{"formula": "Mg4P2O", "sg": "I4/mmm", "xc": "r2SCAN", "field gradient Vzz (P) [×10²¹ V/m²]": -0.93, "field gradient's asymmetry (P)": 0.00, "field gradient Vzz (O) [×10²¹ V/m²]": 1.18, "field gradient's asymmetry (O)": 0.00, "quadrupole coupling size (O) [MHz]": 0.732, "highest NQR line (O) [MHz]": 0.220}
{"formula": "AuRhZr", "sg": "I4mm", "xc": "r2SCAN", "field gradient Vzz (Zr) [×10²¹ V/m²]": 1.98, "field gradient's asymmetry (Zr)": 0.00, "quadrupole coupling size (Zr) [MHz]": 8.43, "highest NQR line (Zr) [MHz]": 2.53, "field gradient Vzz (Rh) [×10²¹ V/m²]": -14.5, "field gradient's asymmetry (Rh)": 0.00}
{"formula": "Li4UO5", "sg": "I4/m", "xc": "r2SCAN", "field gradient Vzz (Li) [×10²¹ V/m²]": -0.05, "field gradient's asymmetry (Li)": 0.95, "quadrupole coupling size (Li) [MHz]": 0.048, "highest NQR line (Li) [MHz]": 0.027, "field gradient Vzz (U) [×10²¹ V/m²]": -7.71, "field gradient's asymmetry (U)": 0.00}
{"formula": "H4SeY2", "sg": "R-3m", "xc": "r2SCAN", "field gradient Vzz (Y) [×10²¹ V/m²]": 3.13, "field gradient's asymmetry (Y)": 0.00, "field gradient Vzz (Se) [×10²¹ V/m²]": 4.85, "field gradient's asymmetry (Se)": 0.00}
{"formula": "B2CoNiY", "sg": "I-4m2", "xc": "r2SCAN", "field gradient Vzz (Y) [×10²¹ V/m²]": -6.31, "field gradient's asymmetry (Y)": 0.00, "field gradient Vzz (Co) [×10²¹ V/m²]": -1.78, "field gradient's asymmetry (Co)": 0.00, "quadrupole coupling size (Co) [MHz]": 18.1, "highest NQR line (Co) [MHz]": 3.87}
{"formula": "CaCo5Zn7", "sg": "Imm2", "xc": "r2SCAN", "field gradient Vzz (Ca) [×10²¹ V/m²]": 1.96, "field gradient's asymmetry (Ca)": 0.26, "quadrupole coupling size (Ca) [MHz]": 1.93, "highest NQR line (Ca) [MHz]": 0.411}
{"formula": "Cu2Ni2Zn7", "sg": "Imm2", "xc": "r2SCAN", "field gradient Vzz (Ni) [×10²¹ V/m²]": 1.07, "field gradient's asymmetry (Ni)": 0.95, "quadrupole coupling size (Ni) [MHz]": 4.18, "highest NQR line (Ni) [MHz]": 2.38}
{"formula": "NbVC", "sg": "P3m1", "xc": "r2SCAN", "field gradient Vzz (Nb) [×10²¹ V/m²]": 0.04, "field gradient Vzz (V) [×10²¹ V/m²]": -2.94, "field gradient's asymmetry (V)": 0.00, "quadrupole coupling size (V) [MHz]": 3.70, "highest NQR line (V) [MHz]": 0.793, "field gradient Vzz (C) [×10²¹ V/m²]": 0.10}